Simulation summary

compound, space group, case, functional, ionization energy [eV]
BaCaS₂(11-20) surface, "P6₃/mmc, no. 194", d_slab = 4.2 Å, r2SCAN+rVV10+SOC, 4.2
Ga₂AlB₂As₅(11-20) surface, "R3m, no. 160", d_slab = 3.7 Å, HSEsol, 5.9